Computed values

PBE run on Zr₃Ti₃NiAl₂ (Amm2) (remark: doubtful: it includes the strain energy of another functional's geometry) finished: formation energy = -0.3 eV per atom
r2SCAN+rVV10 run on LiMgN (P42/mmc) (remark: doubtful: it includes the strain energy of another functional's geometry) finished: formation energy = -0.8 eV per atom
PET-OMat-S (machine-learned potential) run on γ-Nb4N3 (I4/mmm) finished: formation energy = -0.9 eV per atom
r2SCAN run on Mo4GaSe8 (F-43m) (remark: doubtful: it includes the strain energy of another functional's geometry) finished: formation energy = -0.7 eV per atom
SevenNet-0+D3(BJ) (machine-learned potential) run on TiSn₂S₃Se₃ (R3), 2D sheet, 1 layer finished: formation energy = -0.7 eV per atom
MS2 run on SnGeS₄ (P3m1) (remark: doubtful: it includes the strain energy of another functional's geometry) finished: formation energy = -0.4 eV per atom
PET-OMat-S (machine-learned potential) run on Na2In3Sn2Pb (Pmmm) finished: formation energy = -0.1 eV per atom
PBEsol run on TiWCN (P3m1) (remark: doubtful: it includes the strain energy of another functional's geometry) finished: formation energy = -0.8 eV per atom
SevenNet-l3i5 (machine-learned potential) run on BaSr₂Zr₂Nb₂O₁₂ (R3m) finished: formation energy = -3.0 eV per atom
PBEsol run on LiCaP (P-62m) finished: formation energy = -1.1 eV per atom
r2SCAN run on ZrSnSe₄ (P2/m), 2D sheet, 1 layer (remark: doubtful: it includes the strain energy of another functional's geometry) finished: formation energy = -0.9 eV per atom
PBE run on CoNiSi₂ (P4/mmm) (remark: doubtful: it includes the strain energy of another functional's geometry) finished: formation energy = -0.3 eV per atom